{"compound": "α-SrHfSe3", "method": "hybrid DFT (HSE06)", "calculated smallest valence-to-conduction band separation at the same k-point [eV]": 0.88}